## Hf3Ge2 (P4/mbm), (100) surface, 10.6 Å film
PBEsol results
average nearest-neighbor distance ⟨dNN⟩: 2.688 Å
slab thickness between the outermost nuclei: 9.229 Å
minimum interatomic distance: 2.599 Å